DFT results

Formula & Symmetry & System & Method & Remark & Formation energy [eV] \\
\hline
TaZr₃Te₈ & R-3m & neutral Zr-site vacancy (V_Zr), 24-atom cell, from the pure elements & PET-OMat-S (machine-learned potential) & doubtful: it includes the strain energy of another functional's geometry & 4.25 \\
AlGa₂BAs₄ & Cm & neutral As-site vacancy (V_As) (site 4 of 4), 48-atom cell, from the pure elements & hybrid DFT (HSE06) & doubtful: it includes the strain energy of another functional's geometry & 4.03 \\
Ga₂Ni₅Sb & I4/mmm & neutral Sb-site vacancy (V_Sb), 32-atom cell, from the pure elements & r2SCAN+SOC & doubtful: it includes the strain energy of another functional's geometry & 2.59 \\
GeSi₃C₃Sn & C2 & neutral C-site vacancy (V_C) (site 4 of 4), 32-atom cell, from the pure elements & hybrid DFT (HSE06) & - & 2.50 \\
Al₉Co₂Y₃ & Immm & neutral Al-site vacancy (V_Al) (10-fold site), 28-atom cell, from the pure elements & DFT (PBEsol) & - & 1.83 \\
Cu2CdGeS2Te2 & Fmm2 & neutral Cd-on-Cu antisite, 32-atom cell, from the pure elements & DFT (PBEsol) & - & 0.21 \\
Al₃CoHf₂ & P6₃/mmc & neutral B at an interstitial site (Bᵢ), 36-atom cell, from the pure elements & MACE-MPA-0 (machine-learned potential) & - & 0.81 \\
NbRuO₄ & R-3m & neutral Nb antisite on the Ru site (Nb_Ru), 24-atom cell, from the pure elements & DFT (PBEsol) & - & -4.76 \\
Fe₂Si₃ & P-3m1 & neutral Si antisite on the Fe site (Si_Fe), 30-atom cell, Si-rich & DFT (LDA) & doubtful: it includes the strain energy of another functional's geometry & 0.28 \\
Pd₇Pt₂ & P-31m & neutral Pt-site vacancy (V_Pt), 27-atom cell, Pd-rich & DFT (PBEsol) & - & 1.49 \\
Al₃Pd & Pnma & neutral Pd-site vacancy (V_Pd), 32-atom cell, Pd-rich & DFT (r2SCAN) & - & 2.76 \\
As₂SSe₂ & P-1 & neutral Li at an interstitial site (Liᵢ), 50-atom cell, from the pure elements & rVV10 & - & -1.39 \\
rorisite (CaFCl) & - & neutral F-site vacancy (V_F), 48-atom cell, from the pure elements & DFT (r2SCAN) & - & 6.92 \\
Pt₃RhCa₂Si₄ & P-4m2 & neutral Ca antisite on the Pt site (Ca_Pt) (4-fold site), 40-atom cell, from the pure elements & DFT (LDA) & doubtful: it includes the strain energy of another functional's geometry & 2.85 \\
Ti₂ZrCaO₇ & C2 & neutral O-site vacancy (V_O) (site 4 of 4), 33-atom cell, from the pure elements & DFT (r2SCAN) & - & 6.21 \\
Ni₇Fe₂ & P-62m & neutral Fe-site vacancy (V_Fe), 27-atom cell, Ni-rich & DFT (PBEsol) & - & 1.26 \\